Computed values

Crystal; Space group; Theory; Theoretical smallest direct band-gap energy E_g,dir [eV]
malayaite (CaSnSiO₅); -; r²SCAN; 4.33
Y₂GeIBr; P3m1, trigonal; HSE06; 0.99
RbBeP; Cmcm; HSE06; 2.03
RbNa₂P; Fm-3m, cubic; HSE06; 1.60